DFT results

Task: estimate the vdW-DF3-opt2 result for the (10-10) facet of Sc3RhAl3Si2 (P-62m) (t_film = 11.4 Å).
Answer: density of states N(E) averaged over approximately EF ± 0.2 eV 0.453 states/eV per atom

Task: estimate the LDA result for a neutral vacancy on the Al sublattice in V7Al (Cmmm) (supercell of 32 atoms, under aluminum-rich conditions) (remark: doubtful: it includes the strain energy of another functional's geometry).
Answer: ΔEf 3.73 eV

Task: estimate the HSE06 result for a neutral In antisite on the Ni site in LiZrNiIn (F-43m) (calculated in a cell of 32 atoms).
Answer: computed ε(lowest unoccupied) − ε(highest occupied) 0.000 eV

Task: estimate the r2SCAN+rVV10 result for an Ag-for-Ni substitution (8-fold site) in Ni3Sb2As2 (P2_1/c) (1/12 substitution).
Answer: density of states N(E) averaged over approximately EF ± 0.4 eV 0.490 states/eV per atom

Task: estimate the PET-OMAD-S+D3(BJ) (machine-learned potential) result for Cu4Mg2SiGeSe3S5 (Cm).
Answer: aggregate shear-wave velocity VS 2.335 km/s and elastic Debye temperature θD 293.1 K

Task: estimate the mBEEF result for CrMo2CN2 (P-6m2) (remark: doubtful: it includes the strain energy of another functional's geometry).
Answer: ΔEf -0.23 eV atom⁻¹

Q: What does HSE06 give for the (11-20) facet of LaScSe2 (R-3m) (t_film = 11.9 Å)?
A: The computed band gap is 0.00 eV.

Q: What does r²SCAN give for SrFeO6I (P312) (remark: not the ground state)?
A: The lattice parameter a is 5.202 angstrom and the c is 5.349 angstrom.

Task: estimate the N12 result for the (1 0 0) facet of RhAu3Cu4 (C2/m) (t_film = 10.0 Å).
Answer: WF 4.55 eV

Task: estimate the r²SCAN result for As substituting for Si (next to 3 Ni and 6 Ta) in TaNiSi (P-62m) (16.7% As).
Answer: lattice parameter a 6.157 angstrom, c 3.686 angstrom, mean dopant-site bond length (CN = 9) 2.569 angstrom and change in cell volume per atom 0.858 %

Q: What does r²SCAN give for Y6PbGe3Si4 (P1)?
A: The ΔEf is -0.76 eV atom⁻¹.

Q: What does GW (G0W0 from r2SCAN) give for Sc2ZnVO6 (P1) (remark: doubtful)?
A: The computed largest spacing between adjacent energy levels near the Fermi level is 2.211 eV.

Task: estimate the PBEsol result for La3AlO (Cmcm).
Answer: lowest optical phonon frequency at Γ (imaginary shown as negative) 62.32 cm⁻¹

Q: What does PBEsol give for arsenopyrite-type FeAsSe?
A: The ΔEf is -0.42 eV atom⁻¹.

Task: estimate the HSE06 result for Te substituting for Ge in chalcopyrite ZnGeP2 (I-42d) (1 in 8) (remark: doubtful: it includes the strain energy of another functional's geometry).
Answer: substitution energy 3.19 eV

Task: estimate the HSE06 result for the (11-20) facet of MgZn3SSe3 (P3m1) (t_film = 9.9 Å).
Answer: mean nearest-neighbour (NN) spacing 2.398 angstrom, z_max − z_min of the slab's atomic positions 8.739 angstrom and minimum interatomic distance 2.249 angstrom